DFT results

We ran DFT-PBE on AsHf₃PS₃ (P6̄, hexagonal) (remark: doubtful: it includes the strain energy of another functional's geometry) and found that its ΔE_mix vs. P6̄2m Hf₃As₂S₃ and P6̄2m Hf₃P₂S₃ is -1.659 meV atom⁻¹.